Simulation summary

Pb5Si3 (space group #38) by WC (remark: doubtful: it includes the strain energy of another functional's geometry) → formation energy 0.39 eV/atom
C2Si3 (space group #8) by TM (remark: doubtful: it includes the strain energy of another functional's geometry) → formation energy 0.41 eV/atom
Li3LuSc2Te6 (space group P-31m) by r²SCAN → formation energy -1.42 eV/atom
ZrSn3O8 (space group #47) by r²SCAN → formation energy -2.32 eV/atom
Rb2AgInBr4 (space group #10) by r2SCAN+rVV10+SOC → formation energy -1.37 eV/atom
ordered LaPdZn0.5Hg0.5Ga2 (space group #21) by BEEF-vdW → formation energy -0.57 eV/atom
AuNiP (space group #129) by GGA-PBEsol → formation energy -0.13 eV/atom
ordered Mg0.75Hg0.25O (space group #187) by revTPSS → formation energy -1.93 eV/atom